DFT results

r2SCAN+rVV10 predicts that LiLaI₂ (space group R3̄m, rhombohedral) has a density ρ of 5.64 g/cm^3, an E_hull (compound itself excluded from the hull) of 53 meV/atom, a cohesive energy of the solid of 3.47 eV atom⁻¹ and a N(EF) of 0.29 per eV per atom.
r²SCAN predicts that Zr2V3Os (space group R-3m) has a density ρ of 8.81 g/cm^3, an E_hull (compound itself excluded from the hull) of -56 meV/atom, a cohesive energy of the solid of 5.93 eV atom⁻¹ and a N(EF) of 0.92 per eV per atom.
r2SCAN+rVV10 gives RbCd₄Bi₂As (space group R3̄m, rhombohedral) a density ρ of 6.90 g/cm^3, an E_hull (compound itself excluded from the hull) of 59 meV/atom, a cohesive energy of the solid of 1.96 eV atom⁻¹ and a N(EF) of 0.22 per eV per atom.
r²SCAN predicts that cesium heptafluorotungstate(VI) (CsWF₇) (space group R3, rhombohedral) has a density ρ of 4.95 g/cm^3, an E_hull (compound itself excluded from the hull) of -95 meV/atom and a cohesive energy of the solid of 4.67 eV atom⁻¹.
r²SCAN predicts that TlNbWO6 (space group R3m) has a density ρ of 7.60 g/cm^3, an E_hull (compound itself excluded from the hull) of 105 meV/atom and a cohesive energy of the solid of 5.97 eV atom⁻¹.
r²SCAN gives wolframite-type gallium tantalate a density ρ of 8.22 g/cm^3, an E_hull (compound itself excluded from the hull) of -15 meV/atom and a cohesive energy of the solid of 6.38 eV atom⁻¹.
r²SCAN predicts that Na₂Cu₂MgTe₃ (space group P6₃mc, hexagonal) has a density ρ of 4.64 g/cm^3, an E_hull (compound itself excluded from the hull) of 25 meV/atom and a cohesive energy of the solid of 3.02 eV atom⁻¹.
r²SCAN predicts that Na₁₂Sn₂Te₃ (space group P3̄m1, trigonal) has a density ρ of 2.76 g/cm^3, a cohesive energy of the solid of 2.21 eV atom⁻¹ and a N(EF) of 0.291 per eV per atom.
r2SCAN+rVV10 gives BaMgSiH (space group P4/nmm, tetragonal) a density ρ of 3.42 g/cm^3, an E_hull (compound itself excluded from the hull) of 138 meV/atom, a cohesive energy of the solid of 3.17 eV atom⁻¹ and a N(EF) of 0.56 per eV per atom.
r²SCAN predicts that Cs₂TaSbO₆ (space group P2₁/m, monoclinic) has a density ρ of 5.43 g/cm^3, an E_hull (compound itself excluded from the hull) of 54 meV/atom and a cohesive energy of the solid of 5.12 eV atom⁻¹.
r²SCAN gives RaBa (space group Pm3̄m, cubic) a density ρ of 4.40 g/cm^3, a cohesive energy of the solid of 1.75 eV atom⁻¹ and a N(EF) of 1.10 per eV per atom.
r2SCAN+rVV10 predicts that YCo₂Si₂ (space group I4/mmm, tetragonal) has a density ρ of 6.09 g/cm^3, an E_hull (compound itself excluded from the hull) of -95 meV/atom, a cohesive energy of the solid of 5.57 eV atom⁻¹ and a N(EF) of 0.42 per eV per atom.
r²SCAN predicts that Zn₂In(BO₃)Br₂ (space group R3, rhombohedral) has a density ρ of 3.68 g/cm^3, an E_hull (compound itself excluded from the hull) of 7 meV/atom and a cohesive energy of the solid of 4.15 eV atom⁻¹.
r2SCAN+rVV10 gives scandium oxychloride (ScOCl) (space group R3̄m, rhombohedral) a density ρ of 3.29 g/cm^3, an E_hull (compound itself excluded from the hull) of -55 meV/atom and a cohesive energy of the solid of 6.14 eV atom⁻¹.
r2SCAN+rVV10 predicts that La₂Ir₂Br (space group P6̄m2, hexagonal) has a density ρ of 9.14 g/cm^3, an E_hull (compound itself excluded from the hull) of 36 meV/atom, a cohesive energy of the solid of 6.21 eV atom⁻¹ and a N(EF) of 0.62 per eV per atom.
Measurements on BPS4 (I222) find a density of 2.12 g/cm³ (α, orthorhombic, calculated from measured lattice parameters, X-ray). r²SCAN predicts that BPS4 (space group I222) has a density ρ of 1.98 g/cm^3 and a cohesive energy of the solid of 3.93 eV atom⁻¹.